DFT results

ion-pair production in the gas phase (e + SiFClBr → SiFBr⁺ + Cl⁻ + e)
functional: CCSD(T)//ωB97X-D3(BJ)
remark: not checked against measurements
Eth (thermochemical, 0 K): 9.06 eV

amorphous gallium-zinc oxide (5:1 Ga:Zn), Ga atom (bonded to 4 O; to 5 O without the defect; 2.27 Å from the defect) at an O vacancy (charge +2; the missing O was bonded to 3 Ga and 1 Zn; nearest metals Ga at 2.1 Å, Ga at 2.3 Å, Ga at 2.8 Å, Zn at 2.9 Å and Ga at 3.1 Å)
functional: LAK on r2SCAN geometries
remark: such values missed their lab check; a learned potential made the glass; includes a lasting rearrangement of the glass
⁷¹Ga C_Q: 14.7 MHz

excess oxygen atom in a-Ta50Si20N30, in one cell, at the highest saddle of the easiest endless path, with nearby atoms Ta 1.96, Ta 1.96, Ta 1.97 Å away, without zero-point energy
functional: PBEsol on rescaled r2SCAN geometries
remark: not checked against measurements; for H in metallic glasses such barriers are mostly above the measured ones; a learned potential made the glass
per-atom permeation barrier with respect to gaseous triplet O2: -0.98 eV

bare TiN(100), reaction Mo(MeCp)(CO)2(NO) → O* + C8H7MoNO2* (Mo(MeCp)(CO)2(NO) = dicarbonyl(methylcyclopentadienyl)(nitrosyl)molybdenum) at a full inhibitor layer of acetylacetone (enol) (bound by Hacac → C5H7O2* + ½ H2; 3.4 per nm²), 1.78 nm² cell
functional: optB88-vdW//r2SCAN+rVV10
remark: not checked against measurements
ΔETS (vs. separated reactants): 1.19 eV
ΔETS, inhibited minus uninhibited surface, each at its best site: 3.30 eV

reaction Si2H6* → SiH3SiH2* + H* on Si-terminated ZrSi2(021) (axes c < a < b)
functional: r2SCAN+rVV10//rev-vdW-DF2
remark: the same calculation in rev-vdW-DF2 missed its lab check
Ea,app (from the gas-phase reactant): -0.44 eV

the reaction CH3CHNCH3* → CH3CNCH3* + H* on Al/Ir-terminated IrAl(110)
functional: RPBE//rev-vdW-DF2
Ea from the adsorbed reactant: 0.43 eV
Ea,app (from the gas-phase reactant): 0.18 eV

N4Si3, silicon recoil atom, β-Si3N4 structure, bonded to 4 N, 182-atom cell at 0 K, kicked along [0.23 0.03 -0.26 1], 60° from pointing at a bonded neighbour, on a line that passes 1.2 Å from the N atom 3.4 Å ahead
functional: r2SCAN molecular dynamics
peak displacement of the struck atom (11.9 eV recoil): 1.82 angstrom
peak displacement of the struck atom (14.3 eV recoil): 2.03 angstrom
peak displacement of the struck atom (17.2 eV recoil): 2.22 angstrom
peak displacement of the struck atom (20.6 eV recoil): 2.41 angstrom
peak displacement of the struck atom (24.8 eV recoil): 2.63 angstrom
peak displacement of the struck atom (29.7 eV recoil): 2.95 angstrom

gaseous GeBr, name: bromogermylidyne radical
functional: binary-encounter-Bethe (BEB) theory on Hartree-Fock orbitals with an ωB97M-V threshold
remark: not checked against measurements
peak total electron-impact ionisation cross-section: 8.32 Å²
E(σ_max) for electron-impact ionization: 53 eV

H-covered 4H-SiC(0001) with one adatom bound to each topmost Si, etch step (*C)3SiH + H2O(g) + H2O(g) → (*C)3Si(OH) + H2(g) + H2O(g) (H2O replacing H, with a second H2O as the proton's relay), 0.98 nm² cell
functional: r2SCAN+rVV10
remark: on the hexagonally stacked one of this polytype's two terraces
newly formed Si–O bond distance in the product state: 1.65 angstrom

Pca2₁ ZrO2:N (3.12% anion-site substitution, 1.56% of O sites vacant for charge compensation), stress-free, Zr32O61N2 cell
functional: hybrid DFT (HSE06)
remark: not checked against measurements
a-axis lattice constant: 5.262 angstrom
b-axis lattice constant: 5.061 angstrom
c-axis lattice parameter: 5.100 angstrom

octafluorocyclobutane adsorbed on Si(100)-(2×1), with one H on each dimer atom, coverage 0.85 per nm², intact
functional: r2SCAN+rVV10
remark: not checked against measurements
energy of adsorption, negative when adsorption is favorable: -0.30 eV

amorphous SiO2 with 4.1×10¹⁴ OH/cm², phenylphosphonic acid adsorbed, 1.45 nm² cell
functional: transition-state theory on ωB97M-V//r2SCAN+rVV10
remark: not checked against measurements; one patch of a glass that a learned potential made; the slab has a lower form
Arrhenius activation energy Ea,des for desorption of the intact molecule, T = 250 °C: 1.61 eV
log10 of the first-order rate constant for molecular desorption in s⁻¹ at 150 °C: 0.6
log10 of the first-order rate constant for molecular desorption in s⁻¹ at 250 °C: 4.3
log10 of the first-order rate constant for molecular desorption in s⁻¹ at 350 °C: 6.8
log10 of the first-order rate constant for molecular desorption in s⁻¹ at 450 °C: 8.6

gaseous Ta(OEt)5, name: pentaethoxotantalum
functional: ωB97M-V//ωB97X-D3(BJ)
O 2p weight in the hole orbital created by vertical ionization: 76 %
H 1s weight in the hole orbital created by vertical ionization: 11 %
C 2p weight in the hole orbital created by vertical ionization: 10 %
r_rms (ionized orbital, vertical ionization): 2.0 angstrom

the gas-phase dissociative ionization e⁻ + SiFCl2 → SiFCl⁺ + Cl + 2 e⁻
functional: r2SCAN-D4//ωB97X-D3(BJ)
remark: not checked against measurements
Eth (thermochemical, 0 K): 12.89 eV

clean Ru(0001) surface, surface Ru atom (bonded to 9 Ru, and to 2 C of the adsorbate; 0.1 Å above the adsorbate-free surface's top heavy atom) beside intact adsorbed RuCpEt(CO)2, coverage 0.99 per nm²
functional: RPBE ΔSCF on r2SCAN+rVV10 geometries
remark: its lab check passed, but had no case like this; at best metastable, as a reacted form is lower
binding energy of the Ru 3d5/2 photoemission line (zero at the Fermi level, calibrated using one measured line): 279.67 eV
Ru 3d5/2 BE shift from the substrate signal: -0.33 eV

gas-phase abstraction reaction of ZrF4 with SiH3 to give ZrF3 and SiH3F
functional: ωB97X-D3(BJ)
entropy of activation at 298 K with respect to the free reactants (doublet channel, 1 bar standard state): -127.7 J/(mol K)
ZPE correction to the doublet barrier height measured from the isolated reactants: 7.7 kJ mol⁻¹